Simulation summary

We ran r2SCAN meta-GGA on bulk diffusion of Ar in Rh (remark: this method missed its lab check) and found that its E_m of the substitutional Ar–Rh vacancy pair is 2.35 eV.